Simulation summary

| formula | space group | theory | result |
|---|---|---|---|
| B1 Pt1 Rh1 | Pmn2$_{1}$, no. 31 | r²SCAN | mean Bader charge (Rh) -0.01 e; mean Bader charge (Pt) -0.32 e; mean Bader charge (B) 0.33 e |
| H1 I1 Se1 U1 | R3m, no. 160 | r2SCAN+rVV10 | mean Bader charge (U) 1.92 e; mean Bader charge (H) -0.55 e; mean Bader charge (Se) -0.90 e; mean Bader charge (I) -0.47 e |
| Mg1 Sc1 Zn6 | Amm2, no. 38 | r²SCAN | mean Bader charge (Sc) 1.45 e; mean Bader charge (Mg) 1.56 e; mean Bader charge (Zn) -0.50 e |
| Mg1 Mn1 O6 Te1 | P$\bar{3}$1c, no. 163 | r2SCAN+U | mean Bader charge (Mg) 1.79 e; mean Bader charge (Mn) 2.02 e; mean Bader charge (Te) 3.44 e; mean Bader charge (O) -1.21 e |
| Br4 Fe1 Hg1 | P$\bar{4}$2c, no. 112 | r2SCAN+U+rVV10 | mean Bader charge (Hg) 0.70 e; mean Bader charge (Fe) 1.20 e; mean Bader charge (Br) -0.48 e |
| H6 Mn1 Na1 Sr2 | Fm$\bar{3}$m, no. 225 | r²SCAN | mean Bader charge (Na) 0.80 e; mean Bader charge (Sr) 1.43 e; mean Bader charge (Mn) 0.45 e; mean Bader charge (H) -0.68 e |
| Ca2 Ge2 Sb1 | P4/mbm, no. 127 | r2SCAN+rVV10 | mean Bader charge (Ca) 1.38 e; mean Bader charge (Ge) -1.08 e; mean Bader charge (Sb) -0.61 e |
| Si1 Y2 Zn1 | P2$_{1}$/m, no. 11 | r²SCAN | mean Bader charge (Y) 1.57 e; mean Bader charge (Zn) -1.31 e; mean Bader charge (Si) -1.82 e |